Calculated properties

We ran GGA-PBEsol on Sr2Au3Ge (R-3m) (-0.75% biaxial strain in the (0001) plane) and found that its density of states within about 0.2 eV of the Fermi energy is 0.418 states/eV per atom, its total energy per atom referenced to zero strain is 1.004 meV atom⁻¹ and its mean in-plane stress (negative in compression) is -1.015 GPa.

We ran LDA on SrTiN2 (R-3m) (remark: without LO-TO splitting) and found that its highest phonon wavenumber at q = 0 (without LO–TO splitting) is 638 cm⁻¹.

When CdZnSn2Sb4 (I-4) (at p = 4.5 GPa) is calculated with GGA-PBEsol (remark: without LO-TO splitting), the highest phonon wavenumber at q = 0 (without LO–TO splitting) is 220 cm⁻¹.

When MnFe2Co3 (P4/mmm) (+2.4% biaxial strain in the (110) plane) is calculated with r²SCAN+rVV10, the cell volume per atom is 11.8 Å³ per atom.

When Ga3Bi3Te4Se2 (P-1) is calculated with r²SCAN, the cell volume per atom is 29.6 Å³ per atom.

When NaBa2AgBr6 (R3) is calculated with GGA-PBEsol, the lowest zone-center optical phonon frequency (negative if imaginary) is 41.74 cm⁻¹, the mean electronic dielectric constant ε∞ is 3.485, the n∞ (orientational average) is 1.867 and the signed birefringence (nε − nω) is -0.024.

We ran MS2 on CrSeTe (P3m1) and found that its magnetic moment is 0.83 μ_B/atom.

When KZn2BSe3Cl2 (R32) is calculated with r²SCAN, the volumetric mass density is 3.401 g/cc, the mean nearest-neighbour (NN) spacing is 2.247 Å, the lattice parameter a is 6.360 Å, the lattice parameter c is 20.42 Å and the Se-site bond distance averaged over the first neighbor shell is 1.939 Å.

When Te (P3_121) (at p = 2 GPa) is calculated with r²SCAN, the volumetric change is -9.354 %.

We ran GGA-PBEsol on RhCu4Al3 (P3m1) and found that its elastic constant C33 is 253.7 GPa, its elastic constant C44 is 43.47 GPa, its Hill-averaged Poisson ratio is 0.336, its longitudinal wave speed cL in a polycrystal is 5.468 km/s, its polycrystalline transverse sound velocity is 2.718 km/s and its Debye temperature from elastic wave velocities is 384.9 K.

We ran r²SCAN on B2PAs (P-4m2) (at p = 4 GPa) and found that its lowest zone-center optical phonon frequency (negative if imaginary) is 260.6 cm⁻¹, its mean electronic dielectric constant ε∞ is 9.039 and its n∞ (orientational average) is 3.006.

When Zr4N (Pm-3m) is calculated with SCAN, the density of states within about 0.2 eV of the Fermi energy is 0.849 states/eV per atom.

When YTi2N3 (I4/mmm) is calculated with GGA-PBEsol, the density of states within about 0.2 eV of the Fermi energy is 0.400 states/eV per atom.

We ran Stillinger-Weber (force field) on Cd2SeS (P3m1) (superlattice with 2/2 periodicity) and found that its cell volume per atom is 26.2 Å³ per atom.

We ran GGA-PBEsol on Cs2TeCl4I2 (I4/m) and found that its lowest zone-center optical phonon frequency (negative if imaginary) is 11.65 cm⁻¹, its mean electronic dielectric constant ε∞ is 4.357, its n∞ (orientational average) is 2.087 and its signed birefringence (nε − nω) is 0.341.

We ran GGA-PBEsol on Cd4HgTe5 (R3m) and found that its lowest zone-center optical phonon frequency (negative if imaginary) is 18.16 cm⁻¹.

We ran GGA-PBEsol on Ta3MoSi2C2 (P3m1) and found that its cell volume per atom is 13.3 Å³ per atom.

When MgRh5 (R32) (+1.2% biaxial strain in the (0001) plane) is calculated with PET-OMat-S (machine-learned potential), the lowest zone-center optical phonon frequency (negative if imaginary) is 82.77 cm⁻¹.

When BaAg2P4 (Fddd) is calculated with r²SCAN+rVV10, the calculated smallest direct gap is 0.800 eV.

We ran HSE06 on Ga5P4Bi (R3m) and found that its calculated Eg is 0.00 eV.

When inverse Heusler Mn2FeAl (F-43m) is calculated with MACE-MPA-0 (machine-learned potential), the ΔEf is -0.16 eV/atom.

When H2As2ZrO6 (P-3) is calculated with HSE06+D3, the highest Γ-point phonon frequency of the simulation cell is 2362 cm⁻¹.

When Ta3NbCo4Ge4 (P-43m) is calculated with r²SCAN+rVV10, the calculated Eg is 1.37 eV.

When PbLa2SnO6 (R3) is calculated with r²SCAN, the ε(0) is 22.4.